Task: estimate the r2SCAN meta-GGA result for 4H-SiC covered by a-La0.5Sr0.5O0.76N0.33 (remark: a learned potential made the glass).
Answer: density of the dielectric 4.87 g/cm³ and high-frequency dielectric constant of the insulator 4.83

Q: What does r²SCAN+rVV10 give for a monoclinic Y2SiO5(20-1)/hexagonal WSe2(0001) junction?
A: The work of separation is 0.381 J/m², the minimum atom–atom distance between film and substrate is 2.78 Å and the interface dipole is 0.0912 eV.

Q: What does r²SCAN+rVV10 give for an AlB2-type YbSi2(11-20)/hexagonal CdSe(10-10) junction (remark: this method failed a lab check: work of separation)?
A: The work of separation is 0.851 J/m².

Task: estimate the r²SCAN+rVV10 result for α-cristobalite-structured SiO2(001) covered by Au(001).
Answer: equilibrium interface separation deq 1.09 Å

Q: What does r²SCAN+rVV10 with HSE06 band edges give for an orthorhombic BaBr2(001)/orthorhombic Rb2PtS2(011) junction, fit 2?
A: The valence band offset of the film with respect to the substrate is -2.48 eV and the conduction band offset of the film with respect to the substrate is 0.302 eV.

Task: estimate the r²SCAN+rVV10 result for P-3m1 La2O3(0001) on P-3m1 La2O2Se(0001).
Answer: work of separation 2.19 J/m², minimum atom–atom distance between film and substrate 2.38 Å and interface dipole -0.311 eV

Q: What does r²SCAN+rVV10 give for a TiSi2(111) (Fddd)/6H SiC(10-10) junction (remark: this method failed a lab check: work of separation)?
A: The work of separation is 2.72 J/m².

Task: estimate the r²SCAN+rVV10 with HSE06 band edges result for an orthorhombic SiSe2(110)/rocksaline MgMoN2(10-12) junction.
Answer: valence band offset of the film with respect to the substrate -2.17 eV and conduction band offset of the film with respect to the substrate -0.788 eV

Task: estimate the r²SCAN+rVV10 result for a hexagonal CuS(0001)/fcc Cu(111) junction.
Answer: work of separation 1.74 J/m², minimum atom–atom distance between film and substrate 2.31 Å and work function difference (film minus the substrate) 0.774 eV

Q: What does r²SCAN+rVV10 with HSE06 band edges give for an α-Ge3N4(10-10)/cubic Ge(110) junction?
A: The valence band offset of the film with respect to the substrate is -1.38 eV and the conduction band offset of the film with respect to the substrate is 1.77 eV.

Task: estimate the r²SCAN+rVV10 result for Cu(001) on LaInO3(100) (orthorhombic perovskite structure).
Answer: equilibrium interface separation deq 1.67 Å

Task: estimate the r²SCAN+rVV10 result for a tetragonal HfO2(100)/cubic GaSb(110) junction.
Answer: work of separation 0.952 J/m², minimum atom–atom distance between film and substrate 1.82 Å and interface dipole -1.43 eV

Task: estimate the r²SCAN+rVV10 with HSE06 band edges result for a cubic Rb2Te(111)/trigonal SrZn2P2(0001) junction, fit 2.
Answer: valence band offset of the film with respect to the substrate -0.848 eV and conduction band offset of the film with respect to the substrate 0.227 eV

Q: What does r²SCAN+rVV10 give for a cubic Xe(110)/monoclinic YTaO4(11-1) junction, fit 3?
A: The work of separation is 0.138 J/m², the minimum atom–atom distance between film and substrate is 3.45 Å and the interface dipole is -0.123 eV.

Task: estimate the r²SCAN+rVV10 result for a trigonal TiSe2(0001)/cubic NaCl(100) junction.
Answer: minimum atom–atom distance between film and substrate 3.38 Å and interface dipole 0.119 eV

Task: estimate the r²SCAN+rVV10 with HSE06 band edges result for Ir(001) on SnO2-ended BaSnO3(001) (cubic perovskite structure).
Answer: ΦBn 0.740 eV

Q: What does r²SCAN+rVV10 with HSE06 band edges give for Fd-3m Si(111) on R-3 MgTiO3(0001)?
A: The valence band offset of the film with respect to the substrate is 3.00 eV and the conduction band offset of the film with respect to the substrate is -1.15 eV.

Q: What does r²SCAN+rVV10 give for a monoclinic CuAl(10-1)/hexagonal CdS(10-10) junction?
A: The minimum atom–atom distance between film and substrate is 2.28 Å and the interface dipole is -0.327 eV.

Task: estimate the r2SCAN meta-GGA result for BaSr7Ti8O24 [Pm-3m].
Answer: bulk modulus K 188 GPa

Q: What does r²SCAN+rVV10 with HSE06 band edges give for a rhombohedral Al2O3(01-12)/orthorhombic InI(001) junction?
A: The valence band offset of the film with respect to the substrate is -3.33 eV and the conduction band offset of the film with respect to the substrate is 3.45 eV.

Q: What does r²SCAN with HSE06 band edges give for GaIr on an a-SiO2 substrate (remark: a learned potential made the glass; doubtful)?
A: The ΦBp is 4.99 eV.

Task: estimate the r²SCAN+rVV10 result for a δ-Ni2Si(001)/α-CdP2(100) junction.
Answer: minimum atom–atom distance between film and substrate 2.17 Å and interface dipole 0.528 eV

Q: What does r²SCAN+rVV10 give for a hexagonal Cd(0001)/CsCl-type NdHg(110) junction, fit 3?
A: The work of separation is 1.53 J/m², the minimum atom–atom distance between film and substrate is 2.85 Å and the work function difference (film minus the substrate) is 0.354 eV.

Task: estimate the r²SCAN+rVV10 with HSE06 band edges result for cubic MgAu(110)/tetragonal PbTiO3(100) (remark: this method failed a lab check: a barrier's change between two metals on one substrate).
Answer: ΦBn 0.261 eV and ΦBp 2.60 eV

Q: What does r²SCAN+rVV10 give for a fcc Al(100)/tetragonal Ba3TiS5(001) junction?
A: The minimum atom–atom distance between film and substrate is 2.34 Å and the interface dipole is 0.685 eV.

Q: What does r²SCAN+rVV10 give for a perovskite LaLuO3(100)/orthorhombic LaYO3(100) junction?
A: The work of separation is 2.72 J/m², the minimum atom–atom distance between film and substrate is 2.18 Å and the interface dipole is 0.00340 eV.

Q: What does r²SCAN+rVV10 give for a tetragonal Na2HgO2(001)/triclinic HfZrO4(001) [baddeleyite (001)] junction?
A: The work of separation is 0.877 J/m², the minimum atom–atom distance between film and substrate is 1.97 Å and the interface dipole is -2.75 eV.

Task: estimate the r²SCAN+rVV10 result for a perovskite GdGaO3(001)/trigonal CaMg2Bi2(01-11) junction, fit 2.
Answer: work of separation 1.39 J/m², minimum atom–atom distance between film and substrate 1.98 Å and interface dipole -0.869 eV

Q: What does r²SCAN+rVV10 give for a hexagonal BN(0001)/cubic InSb(111)A junction, fit 2?
A: The work of separation is 0.316 J/m², the minimum atom–atom distance between film and substrate is 3.53 Å and the interface dipole is -0.261 eV.

Q: What does r²SCAN+rVV10 with HSE06 band edges give for AlB2-type YSi2(10-11)/tetragonal Cu2ZnGeS4(001) (remark: this method failed a lab check: a barrier's change between two metals on one substrate)?
A: The ΦBn is 0.624 eV and the ΦBp is 1.04 eV.

Task: estimate the r²SCAN+rVV10 with HSE06 band edges result for InTaO4(010) covered by Tl(0001).
Answer: ΦBn 1.94 eV

Q: What does r²SCAN+rVV10 give for a cubic Cu3Au(111)/olivine-type BeAl2O4(100) junction?
A: The minimum atom–atom distance between film and substrate is 2.13 Å and the interface dipole is 0.575 eV.